Simulation summary

| crystal | case | functional | remark | isotropic HFCC of ²⁹Si [MHz] | ²⁹Si anisotropic hyperfine parameter b (with A∥ = a + 2b) [MHz] |
|---|---|---|---|---|---|
| c-Si | Zr_{i} center, charge +1, spin 3/2, about Td symmetry, nucleus: Si with 4 Si at 2.32 to 2.35 Å, 4.84 Å from the atom with the most spin, mean of 4 alike | DD-PBE0 on HSE06 geometries | the isotropic part lacks core polarization | -8.39 | -0.44 |